Calculated properties

When CaCrCl6 [R-3] is calculated with HSE06, the formation energy is -1.48 eV/atom.

When B₄PBiSb₂ [Pmm2, #25] is calculated with r2SCAN, the formation energy is 0.36 eV/atom.

We ran r2SCAN on TaWSi₃C₅ [P3m1, #156] and found that its formation energy is -0.04 eV/atom.

We ran HSE06 on Hf₂Ni₃Cu₃ intermetallic [R32, #155] (remark: doubtful: it includes the strain energy of another functional's geometry) and found that its formation energy is -0.32 eV/atom.

When MnN (manganese nitride) [I4/mmm, #139] is calculated with RPA@PBEsol (remark: doubtful: it includes the strain energy of another functional's geometry), the formation energy is -0.24 eV/atom.

We ran PBEsol on B₂CSe [I-42d, #122] and found that its formation energy is 0.04 eV/atom.

When Pb5Se4Te [I4/mmm] is calculated with r2SCAN, the formation energy is -0.63 eV/atom.

We ran rev-vdW-DF2 on TaNb₅P₆ (tantalum niobium phosphide) [R3, #146] (remark: doubtful: it includes the strain energy of another functional's geometry) and found that its formation energy is -0.17 eV/atom.

When Al₂B₂NAs₃ [Amm2, #38] is calculated with rSCAN (remark: doubtful: it includes the strain energy of another functional's geometry), the formation energy is -0.05 eV/atom.

When Cs₂GeTe₂ [Ibam, #72] is calculated with r2SCAN, the formation energy is -0.80 eV/atom.

We ran SOGGA on TaSi₆C₃Ge₄ [R3m, #160] (remark: doubtful: it includes the strain energy of another functional's geometry) and found that its formation energy is 0.32 eV/atom.

When C₆Cl₈O₄ [P-1, #2] is calculated with LDA (remark: doubtful: it includes the strain energy of another functional's geometry), the formation energy is -0.54 eV/atom.

When CsTlZn2P2 [P-3m1] is calculated with r2SCAN, the formation energy is -0.34 eV/atom.

We ran r2SCAN on AlVO₄ (aluminum vanadium oxide) [I4₁/amd, #141] and found that its formation energy is -2.74 eV/atom.

We ran HSE06 on ordered ZnAs₀.₇₅P₁.₂₅ [P1, #1] and found that its formation energy is -0.27 eV/atom.

We ran PBEsol on CoPtGa8 [Cmmm] and found that its formation energy is -0.21 eV/atom.

When L12 Ni₃Fe [Pm-3m, #221] is calculated with r²SCAN-L, the formation energy is -0.09 eV/atom.

We ran MACE-MPA-0 (machine-learned potential) on Ni8Li [I4/mmm] and found that its formation energy is 0.01 eV/atom.

We ran PBEsol on In2AlSe4 [I-4] and found that its formation energy is -0.52 eV/atom.

We ran RPA@r²SCAN on CuTeAsSe [R3m, #160] and found that its formation energy is 0.00 eV/atom.

When SbBPAs [R3m, #160] is calculated with PET-OMAD-S (machine-learned potential), the formation energy is 0.02 eV/atom.

We ran r²SCAN-L on Mg₂La₂Sb₂P [I4/mmm, #139] (remark: doubtful: it includes the strain energy of another functional's geometry) and found that its formation energy is -1.01 eV/atom.

When NiCo₄ intermetallic [I4/mmm, #139] is calculated with r2SCAN, the formation energy is -0.02 eV/atom.

When VRuCoSi₃ (vanadium ruthenium cobalt silicide) [Pmm2, #25] is calculated with vdW-DF-cx (remark: doubtful: it includes the strain energy of another functional's geometry), the formation energy is -0.38 eV/atom.

We ran RPA@r²SCAN on NiP (nickel phosphide) [Cmcm, #63] and found that its formation energy is -0.32 eV/atom.

We ran revTPSS on NiAg₂CuIn₂ intermetallic [P3m1, #156] (remark: doubtful: it includes the strain energy of another functional's geometry) and found that its formation energy is 0.01 eV/atom.

When Ca2Au3As4 [P4mm] is calculated with r2SCAN, the formation energy is -0.48 eV/atom.

When Ca2Cu3AlSn4 [P-4m2] is calculated with TM (remark: doubtful: it includes the strain energy of another functional's geometry), the formation energy is -0.34 eV/atom.

We ran rev-vdW-DF2 on ZrTaSnS6 [Cm] and found that its formation energy is -1.10 eV/atom.

We ran PBEsol on cubic GeTe and found that its formation energy is -0.09 eV/atom. When GeTe (R3m) is measured, the formation enthalpy is -7.8 kcal/mol (298 K).

When BiInO₃ (bismuth indium oxide) [P2/m, #10] is calculated with PBEsol, the formation energy is -1.13 eV/atom.

When FeTeCl7 [P1] is calculated with vdW-DF2 (remark: doubtful: it includes the strain energy of another functional's geometry), the formation energy is -0.86 eV/atom.